DFT results

## In2Ga3Al3As8 [R3m]
MACE-MPA-0 (machine-learned potential) results
single-crystal elastic constant C44: 23.56 GPa
Poisson's ratio from the Hill-averaged bulk and shear moduli: 0.310
empirical-model Hv: 4.208 GPa

## O3SrTc(100) surface [C2/m, no. 12], 18.2 Å film
HISS results
calculated min. direct gap: 2.083 eV

## Co8V5 [R-3m, no. 166]
PET-OMat-S (machine-learned potential) results
single-crystal elastic constant C44: 77.50 GPa
Poisson's ratio from the Hill-averaged bulk and shear moduli: 0.288
polycrystalline longitudinal sound velocity: 6.375 km s⁻¹
v_t (polycrystal): 3.478 km s⁻¹
elastic Debye temperature θ_D: 509.7 K

## LaYBi2 [R-3m]
PET-OMat-S (machine-learned potential) results
lowest q = 0 optical phonon frequency ν_opt (minus sign if imaginary): 80.70 1/cm

## Mg2N2Sr [P4mm, no. 99], neutral Sr vacancy defect (Vac_{Sr}), 30-atom cell
DFT (r2SCAN) results
net spin magnetic moment per cell: 2 μB
highest spin magnetic moment among all atomic sites: 0.334 μB

## Cu2HgSiS4 [Pmn21], Re substituting for Hg, 1 in 4
hybrid DFT (HSE06) results
calculated widest band gap in the vicinity of the Fermi level: 0.758 eV
calculated ε(lowest unoccupied) − ε(highest occupied): 0.758 eV
net spin magnetic moment per cell: 1 μB
highest spin magnetic moment among all atomic sites: 0.446 μB

## FeIr3Ru [C2/m, no. 12]
hybrid DFT (HSE06) results
near-Fermi-level density of states (DOS, window half-width ≈ 0.2 eV): 0.605 states/eV per atom
spin polarization near the Fermi level: -2.43 %
highest spin magnetic moment among all atomic sites: 3.437 μB

## GePdS2Se [C2/m, no. 12], Te dopant on a S site (Te_{S}) (2-fold site), 1 in 12
r²SCAN+rVV10 results
energy of substitution: 0.8 eV

## Mg2Pd3Sb(10-10) surface [P-3m1, no. 164], 3.9 Å film
DFT (PBEsol) results
near-Fermi-level density of states (DOS, window half-width ≈ 0.2 eV): 0.597 states/eV per atom

## ScHfZn2 [Fm-3m]
hybrid DFT (HSE06) results
remark: doubtful: it includes the strain energy of another functional's geometry
E_f: -0.3 eV per atom

## Sn5Se5S [C2/m], (100) surface, 6.1 Å film
DFT (LDA) results
work function Φ: 4.9 eV

## Al4AsIn2Sb5 [P1, no. 1], neutral Al vacancy defect (Vac_{Al}) (site 4 of 4), 24-atom cell, from the pure elements
PBEsol+D3(BJ) results
remark: doubtful
E_form: 1.9 eV